{"formula": "FrAgSnCl2F4", "sg": "C2, monoclinic", "case": "+1.6% biaxial strain in the (001) plane, other dimensions held", "xc": "HSE06", "calculated Eg [eV]": 4.4}
{"formula": "sodium lithium tantalum oxide (NaLiTa2O6)", "sg": "R3, rhombohedral", "case": "R3 order with 100% unlike pairs", "xc": "HSE06", "calculated Eg [eV]": 5.0}
{"formula": "Sc-Zn-Ga compound ScZn2Ga", "sg": "Cmcm, orthorhombic", "xc": "PBEsol", "calculated Eg [eV]": 0.0}
{"formula": "Ba-Zn-Pb compound BaZnPb6", "sg": "P4/mmm, tetragonal", "case": "on the lattice of BaZnIn6", "xc": "HSE06", "calculated Eg [eV]": 0.0}
{"formula": "ZrTiSnS6", "sg": "R3", "xc": "LDA", "calculated Eg [eV]": 0.4}
{"formula": "SnTeS4", "sg": "P-1, triclinic", "case": "-1% biaxial strain in the (100) plane", "xc": "revM11", "calculated Eg [eV]": 5.9}
{"formula": "Fe-Co-Ni-Au compound Fe2Co2Ni5Au3", "sg": "Cm, monoclinic", "xc": "HISS", "calculated Eg [eV]": 0.0}
{"formula": "Ti-Al compound Ti2Al7", "sg": "Fmmm, orthorhombic", "xc": "BEEF-vdW", "calculated Eg [eV]": 0.0}
{"formula": "HfSn2PtS8", "sg": "P3m1", "case": "+2.4% biaxial strain in the (0001) plane", "xc": "HSE06", "calculated Eg [eV]": 1.4}
{"formula": "gold tin antimonide (Au2SnSb2)", "sg": "R-3m, rhombohedral", "xc": "PBEsol", "calculated Eg [eV]": 0.0}
{"formula": "calcium ruthenium oxide (Ca3RuO6)", "sg": "C2/m, monoclinic", "case": "on the lattice of Ba3RuO6", "xc": "r²SCAN", "calculated Eg [eV]": 0.0}
{"formula": "Ti8Si2C3N", "sg": "Cm, monoclinic", "case": "+4.5% shear strain between [001] and [010]", "xc": "HSE06", "calculated Eg [eV]": 0.0}